We ran r2SCAN with HSE06 band edges on Sc on In's site in ScInS2 (space group R-3m) (remark: further charges may be stable) and found that its transition level above valence band (+2/0) is 0.44 eV and its transition level below conduction band (+2/0) is 0.39 eV.

When a S dopant on a Cl site (S$_{Cl}$) in Ba(NO$_{3}$)Cl (space group Pnma, no. 62) is calculated with DD-RSH-CAM (remark: further charges may be stable), the transition level above valence band (+3/+2) is 1.71 eV, the transition level below conduction band (+3/+2) is 5.36 eV, the transition level above valence band (+2/+1) is 1.82 eV, the transition level below conduction band (+2/+1) is 5.25 eV, the transition level above valence band (+1/0) is 3.60 eV and the transition level below conduction band (+1/0) is 3.47 eV.

We ran r2SCAN with HSE06 band edges on a K dopant on a Ba site (K$_{Ba}$) in BaZn$_{3}$Sn$_{4}$O$_{12}$ (space group Im$\bar{3}$, no. 204) and found that its transition level above valence band (0/-1) is 0.78 eV and its transition level below conduction band (0/-1) is 2.17 eV.

When a missing Ag atom (v$_{Ag}$) in AgCd$_{2}$GaS$_{4}$ (space group I$\bar{4}$2m, no. 121) is calculated with r2SCAN with HSE06 band edges (remark: further charges may be stable), the transition level above valence band (0/-1) is 0.34 eV and the transition level below conduction band (0/-1) is 1.77 eV.

We ran HSE on Si on Ga's site in CdGaAsS (space group R3m) and found that its transition level above valence band (+1/0) is 1.39 eV and its transition level below conduction band (+1/0) is 0.00 eV.

We ran HSE on a vacancy–Mo defect pair (v$_{W}$–Mo$_{W}$) in 2H-WSe$_{2}$ (remark: at or just beyond a band edge in HSE06) and found that its transition level above valence band (+1/0) is 0.00 eV and its transition level below conduction band (+1/0) is 1.45 eV.

When Sc on Cu's site in 2H-CuScO2 (space group P63/mmc) is calculated with HSE, the transition level above valence band (-1/-2) is 3.04 eV, the transition level below conduction band (-1/-2) is 0.62 eV, the transition level above valence band (-2/-4) is 3.22 eV and the transition level below conduction band (-2/-4) is 0.45 eV.

When a P dopant on a Si site (P$_{Si}$) in Ba$_{4}$MgSi$_{2}$N$_{6}$ (space group Fddd, no. 70) is calculated with HSE, the transition level above valence band (+1/0) is 2.53 eV and the transition level below conduction band (+1/0) is 0.02 eV.

We ran DD-RSH-CAM on antisite Ga on the S sublattice (Ga$_{S}$) in Y$_{3}$GaS$_{6}$ (space group Cmc2$_{1}$, no. 36) (Wyckoff position 4a (0, 0.46, 0.77)) (remark: further charges may be stable) and found that its transition level above valence band (+3/+2) is 1.73 eV, its transition level below conduction band (+3/+2) is 1.81 eV, its transition level above valence band (+2/+1) is 1.87 eV, its transition level below conduction band (+2/+1) is 1.67 eV, its transition level above valence band (+1/0) is 2.42 eV and its transition level below conduction band (+1/0) is 1.12 eV.

When Cd vacancy in CdBeS2 (space group Pna21) is calculated with r2SCAN with HSE06 band edges (remark: further charges may be stable), the transition level above valence band (-1/-2) is 1.38 eV and the transition level below conduction band (-1/-2) is 2.22 eV.

When a N self-interstitial (N$_{i}$) in phenacite-type Ge$_{3}$N$_{4}$ is calculated with HSE (remark: further charges may be stable), the transition level above valence band (-1/-3) is 3.06 eV and the transition level below conduction band (-1/-3) is 0.65 eV.

We ran r2SCAN with HSE06 band edges on a S dopant on an O site (S$_{O}$) in β-Li$_{3}$PO$_{4}$ (at (0.21, 0.69, 0.4) on the 4b Wyckoff position) and found that its transition level above valence band (+2/+1) is 0.02 eV, its transition level below conduction band (+2/+1) is 7.99 eV, its transition level above valence band (+1/0) is 1.39 eV, its transition level below conduction band (+1/0) is 6.62 eV, its transition level above valence band (0/-2) is 7.68 eV and its transition level below conduction band (0/-2) is 0.33 eV.

We ran DD-RSH-CAM on Zn on P's site in Mg2ZnP2 (space group P3m1) (site 1a at 0 0 0.61) (remark: further charges may be stable) and found that its transition level above valence band (+3/+1) is 0.59 eV, its transition level below conduction band (+3/+1) is 1.17 eV, its transition level above valence band (+1/0) is 0.99 eV, its transition level below conduction band (+1/0) is 0.77 eV, its transition level above valence band (0/-1) is 1.12 eV and its transition level below conduction band (0/-1) is 0.64 eV.

We ran r2SCAN+rVV10 with HSE06 band edges on Ag on Cd's site in Ag2CdSnS4 (space group I-42m) and found that its transition level above valence band (0/-1) is 0.17 eV and its transition level below conduction band (0/-1) is 1.14 eV.

We ran HSE on a Li dopant on a Ca site (Li$_{Ca}$) in orthorhombic CaTiO$_{3}$ (remark: By its imaginary polar vibration the perfect crystal would distort at 0 K, and these numbers are for the undistorted form) and found that its transition level above valence band (+2/+1) is 0.84 eV, its transition level below conduction band (+2/+1) is 3.09 eV, its transition level above valence band (+1/-1) is 0.95 eV and its transition level below conduction band (+1/-1) is 2.98 eV.

We ran HSE on a C dopant on a P site (C$_{P}$) in MgP$_{2}$ (space group P4$_{3}$2$_{1}$2, no. 96) (at (0.02, 0.02, 0.63) on the 8b Wyckoff position) and found that its transition level above valence band (+1/0) is 0.32 eV, its transition level below conduction band (+1/0) is 1.83 eV, its transition level above valence band (0/-1) is 0.96 eV and its transition level below conduction band (0/-1) is 1.20 eV.